Calculated properties

a-InGaZnO (In:Ga:Zn = 2:1:2), O atom (bonded to 1 In, 1 Ga and 1 Zn; 2.81 Å from the defect) at an O vacancy holding one H (charge -1; as H on metal; the missing O was bonded to 2 In, 1 Ga and 1 Zn; nearest metals Zn at 1.9 Å, In at 2.0 Å, In at 2.5 Å, Ga at 2.6 Å and Zn at 3.2 Å)
functional: DFT-r2SCAN
remark: not checked against measurements; a learned potential made the glass; metals trap two of the electrons, and in HSE06 such forms are almost never as stable as charge +1; without the cell's charged background, about 0.2 eV higher per unit of positive charge; with the core hole its sign may differ
O 1s binding energy shift without final-state effects, relative to the O average in the defect-free film: -0.21 eV
initial-state O 1s core-level binding energy shift relative to the same atom in the defect-free structure: 0.13 eV

CH3C(CH3)CH3(ads) on TiN(100) with N/Ti termination
functional: rev-vdW-DF2
remark: this method missed its lab check
energy of formation from CH4(g) and H2(g): 2.32 eV

(Na, Ga)-codoped w-ZnO with Na on 25% and Ga on 25% of cation sites, σ = 0, single SQS configuration, Zn24Na12Ga12O48
functional: r2SCAN+rVV10
calculated density: 4.843 g/cm^3

monoclinic HfO2 (P21/c), N on O's site next to S on O's site, charge -1, on the O site with 3 Hf at 2.04 to 2.14 Å and the O site with 4 Hf at 2.14 to 2.25 Å
functional: DFT-r2SCAN
remark: such values missed their lab check
defect-induced change in the 1s binding energy of one oxygen atom 2.3 Å from the center of the defect (initial-state model, relative to the perfect crystal): -0.23 eV
defect-induced change in the 1s binding energy of one oxygen atom 3.1 Å from the center of the defect (initial-state model, relative to the perfect crystal): -0.48 eV
initial-state O 1s core-level binding energy shift relative to pristine bulk for an atom 3.7 Å from the defect center (3rd highest value among 3 inequivalent site types at that distance): -0.32 eV
oxygen 1s initial-state chemical shift in binding energy, referenced to the perfect lattice, for the atom with the 2nd highest value among 3 distinct kinds lying 3.7 Å from the centre of the defect: -0.24 eV
initial-state O 1s ΔBE referenced to the defect-free host (1 atom, distance to defect center 3.7 Å, algebraic maximum over 3 nonequivalent sites at that distance): -0.18 eV
O 1s binding energy shift from the defect-free crystal in the initial-state approximation, for one atom 3.9 Å from the defect centre (lower value of 2 site types at this distance): -0.34 eV

free-standing (011) slab of polar orthorhombic (Pca21) Hf0.5Zr0.5O2 with 8 cation layers, polar c axis, layer-by-layer Hf/Zr ordering, 1 adsorbed HF per face per 37 Å² surface unit cell
functional: r2SCAN+rVV10
remark: not checked against measurements; it may have no barrier to the lower form; sensitive to the arrangement of H; only metastable; the k-mesh can miss a band edge
IP of the P+ surface: 6.43 eV
IE of the P⁻ face: 8.36 eV
E_vac − E_CBM at the positive polar face: 3.07 eV
χ (P⁻ surface): 5.00 eV
calculated bandgap energy (counting any surface states): 3.4 eV

TiO2:Sc (anatase, 3 Sc_Ti and 1 Sc_int in 12 formula units), lowest-energy configuration found, zero stress, space group P1
functional: r2SCAN+rVV10
remark: not checked against measurements
average Ti–ligand bond length: 1.935 Å
Ti-site ECoN: 5.4
average Sc–ligand bond length: 2.073 Å
Sc-site ECoN: 5.7

clean Ru(0001) surface, reaction Ru(tmm)(CO)3 → C7H5O3Ru* + H* (by C-H scission; Ru(tmm)(CO)3 = tricarbonyl(trimethylenemethane)ruthenium) at a full inhibitor layer of butanethiol (bound by BuSH → C4H9S* + ½ H2; 5.7 per nm²), less one molecule per cell,, surface cell area 1.57 nm²
functional: r2SCAN+rVV10
remark: not checked against measurements; an unconfirmed saddle
ΔE‡ relative to the separated reactants: 0.56 eV
activation energy Ea referenced to the adsorbed state: 1.08 eV
ΔE‡ shift of the TS level by the inhibitor (inhibited − uninhibited, best site on each): 4.19 eV

gas-phase dissociation RhCp(thf)⁺ → Rh(thf)⁺ + Cp, thf: tetrahydrofuran
functional: ωB97M-V//ωB97X-D3(BJ)
remark: not checked against measurements
reaction energy for dissociation at 0 K: 3.60 eV

gaseous SnH3(SiH3)⁻, doublet, anion of: trihydrido(silyl)tin
functional: ωB97X-D3(BJ)
remark: the ion is at best metastable
minimum Sn–H distance between central atom and ligand: 1.750 Å
longest centre–ligand distance r_max(Sn–H): 1.830 Å
distance between Sn and Si: 2.751 Å
smallest H–Sn–H bond angle: 97 °
maximum bond angle θ(H-Sn-H): 100 °
minimum H-Sn-Si angle: 100 °

the reaction Co(tmeda)Cl2* → CoCl2* + tmeda* on Al/Co-terminated CoAl(110), tmeda: tetramethylethylenediamine
functional: optB88-vdW//rev-vdW-DF2
remark: the same calculation in rev-vdW-DF2 missed its lab check; only an estimate, as no saddle converged
transition-state energy relative to the adsorbed reactant: 0.79 eV
apparent activation energy relative to the gas-phase reactant: -1.25 eV

OH-terminated amorphous SiO2 (4.1 OH nm⁻²), reaction O-H* + MoCl5 → O-MoCl4* + HCl at a full inhibitor layer of butyltrihydroxysilane (bound by Si(nBu)(OH)3 + H* → SiC4H11O2* + H2O; 2.8 per nm²), surface cell area 1.45 nm²
functional: rev-vdW-DF2//r2SCAN+rVV10
remark: not checked against measurements; one patch of a glass that a learned potential made; the slab has a lower form
ΔE‡ relative to the separated reactants: 0.77 eV
activation energy Ea referenced to the adsorbed state: 1.69 eV
ΔE‡ shift of the TS level by the inhibitor (inhibited − uninhibited, best site on each): 1.08 eV
reaction energy from the separated reactants to the adsorbed products: 0.47 eV
ΔEr for non-interacting reactants going to non-interacting products: 0.27 eV

amorphous InGaZnO4, O atom (bonded to 2 In, 1 Ga and 1 Zn; to 1 In, 1 Ga and 1 Zn without the defect; 3.98 Å from the defect) at an O vacancy holding one H (charge +1; as H on metal; the missing O was bonded to 1 In, 1 Ga and 2 Zn; nearest metals Ga at 1.9 Å, In at 2.3 Å, Zn at 2.6 Å, Zn at 3.1 Å and In at 3.6 Å)
functional: LAK on r2SCAN geometries
remark: such values missed their lab check; a learned potential made the glass; includes a lasting rearrangement of the glass
¹⁷O quadrupole coupling constant (C_Q): 2.34 MHz